formula & theory & remark & ΔE_v (film relative to the substrate) [eV] & ΔE_c (film relative to the substrate) [eV] & experiment \\
\hline
Fm-3m KCl(100) on Pm-3m SrTiO3(100) & r2SCAN+rVV10 with HSE06 band edges & - & -0.387 & 2.87 & - \\
cubic CaS(100)/trigonal BaMg2Bi2(0001) heterointerface & r2SCAN+rVV10 with HSE06 band edges & - & -2.87 & -0.0446 & - \\
F-43m ZnSe(110) on Pnma SrZrO3(001) & r2SCAN+rVV10 with HSE06 band edges & - & 2.64 & -0.326 & - \\
P2/c InNbO4(110) on I-42d CuBS2(101), fit 2 & r2SCAN+rVV10 with HSE06 band edges & - & -2.96 & -0.831 & - \\
Fm-3m NaF(100) on Fm-3m HoN(100) & r2SCAN+rVV10 with HSE06 band edges & 4f levels left out & -5.71 & 2.29 & - \\
cubic CdS(100)/cubic InP(100) heterointerface, lattice match 2 & r2SCAN+rVV10 with HSE06 band edges & - & -0.592 & 0.136 & the interface of CdS with InP: conduction band offset = 0.56 eV (in size, p-InP on N-CdS, C-V intercept); the interface of InP with CdS: valence band offset = 0.77 eV (InP's edge is the higher, (110) face, crystalline CdS on InP(110), photoemission) \\
Pm-3m KTaO3(110) on R-3m RbTmO2(10-11) & r2SCAN+rVV10 with HSE06 band edges & 4f levels left out & -0.722 & -2.41 & - \\
cubic PbS(100)/tetragonal AlInAs2(100) [zincblende (110)] heterointerface, lattice match 4 & r2SCAN+rVV10 with HSE06 band edges & - & -0.401 & -1.36 & - \\
orthorhombic perovskite KNbO3(010)/orthorhombic LaGaO3(100) heterointerface & r2SCAN+rVV10 with HSE06 band edges & - & -0.160 & -2.37 & - \\
cubic CdTe(100)/cubic MgSe2(100) heterointerface & r2SCAN+rVV10 with HSE06 band edges & - & 0.369 & -1.01 & - \\
tetragonal CuInSe2(101)/hexagonal CdS(10-10) heterointerface & r2SCAN+rVV10 with HSE06 band edges & - & 1.13 & -0.320 & the interface of CdS with CuInSe2: valence band offset = 0.8 eV (CuInSe2's edge is the higher, film, Cu-poor polycrystalline CuInSe2, chemical-bath CdS, S/Se intermixed interface, photoelectron spectroscopy); the interface of CdS with CuInSe2 (chalcopyrite): conduction band offset = 0.7 eV (in size, single crystal, (011) face, 298 K, CdS deposited at room temperature, non-reactive interface, photoelectron spectroscopy) \\
orthorhombic AlGaN2(110) [wurtzite (10-10)]/orthorhombic ZnSiN2(100) heterointerface, lattice match 2 & r2SCAN+rVV10 with HSE06 band edges & - & -0.141 & -0.631 & - \\